DFT results

We ran r2SCAN on Cr2TiS4 (C2/m) and found that its μ_Cr is 2.97 μB and its μ_Ti is 1.08 μB.
When YRhP (P2₁3) is calculated with r2SCAN, the formation energy is -1.39 eV/atom.
When elemental ruthenium (Ru) (P6₃/mmc) is calculated with r2SCAN, the plasma energy ħω_p is 8.46 eV, the RMS Fermi velocity is 5.91 ×10⁵ m/s, the ρ0 × λ is 4.44 ×10⁻¹⁶ Ω m², the smallest intraband plasma frequency is 7.81 eV, the largest principal value of ωp is 8.77 eV and the ρ0λ along the best axis is 4.33 ×10⁻¹⁶ Ω m².
We ran r2SCAN on MgZr₄C₃ (R-3m) and found that its mean Bader atomic volume of magnesium is 16.8 Å^3, its mean Bader atomic volume of zirconium is 15.1 Å^3 and its mean Bader atomic volume of carbon is 14.8 Å^3.
When Sr₃InGaSn₂ (Imm2) is calculated with HSE06, the calculated band gap Eg is 0.00 eV.
We ran r2SCAN on SrPdGa2Ge (Imm2) and found that its imaginary dielectric function ε2 (interband only) at 0.5 eV is 26, its imaginary dielectric function ε2 (interband only) at 0.75 eV is 24, its imaginary dielectric function ε2 (interband only) at 1 eV is 21, its imaginary dielectric function ε2 (interband only) at 1.25 eV is 13, its imaginary dielectric function ε2 (interband only) at 1.5 eV is 13 and its imaginary dielectric function ε2 (interband only) at 2 eV is 21.
When TlNO3-II (P31) is calculated with r2SCAN, the effective mass of electrons in the (001) plane is 5.3 m_0 and the c-axis electron effective mass is 2.7 m_0.
When ThB₂O₅ (C2/c) is calculated with r2SCAN, the electron effective mass along a direction 4° from [100] is 9.0 m_0, the electron effective mass in a direction tilted 4 degrees from the perpendicular to the ab plane is 15 m_0 and the electron effective mass along [010] is 16 m_0.
We ran r2SCAN on Fe₃GaAl (R-3m) and found that its ρλ along the worst axis is 20.3 ×10⁻¹⁶ Ω m² and its spin polarization of the current is 59 %.
We ran HSE06 on Li₂TlTaS₄ (I-42m) and found that its calculated band gap Eg is 2.83 eV.
When LiB₅O₇(OH)₂ (P2₁/c) is calculated with r2SCAN, the shortest H–O distance is 0.98 Å, the shortest B–O distance is 1.35 Å and the shortest Li–O distance is 1.91 Å.
We ran r2SCAN on MgZrZnGa (Pmmm) and found that its ratio of absorption cross-section to particle volume for a small sphere suspended in water at wavelengths of 400 to 700 nm is 14 μm²/μm³ and its ratio of absorption cross-section to particle volume for a small sphere suspended in water at wavelengths of 700 to 1350 nm is 6.5 μm²/μm³.
We ran r²SCAN+SOC on InAlSe₂ (Cm) and found that its spin splitting of the valence band is 0.00 meV, its valence-band linear Rashba/Dresselhaus spin-splitting coefficient is 0.06 eV Å and its conduction-band spin splitting Δc is 32 meV.
When Li₃Tb₂YSe₆ (C2/m) is calculated with r2SCAN, the cell volume per atom is 23.3 Å^3/atom.
We ran r²SCAN+U+rVV10 on Tl₄VCl₇ (C2/m) and found that its formation energy is -1.25 eV/atom.
We ran r2SCAN on La₂Th (I4/mmm) and found that its Vzz(La) is -4.94 ×10²¹ V/m², its asymmetry parameter of the electric field gradient at La is 0.00, its absolute value of the nuclear quadrupole coupling constant of lanthanum is 24.6 MHz, its maximum lanthanum nuclear quadrupole resonance (NQR) frequency is 5.27 MHz, its Vzz(Th) is 16.0 ×10²¹ V/m² and its asymmetry parameter of the electric field gradient at Th is 0.00.